Q: What does r2SCAN meta-GGA give for MnLa6Ge2S14 (P3)?
A: The La-projected mean phonon frequency is 108 cm-1, the Mn-projected mean phonon frequency is 134 cm-1, the Ge-projected mean phonon frequency is 213 cm-1 and the S-projected mean phonon frequency is 227 cm-1.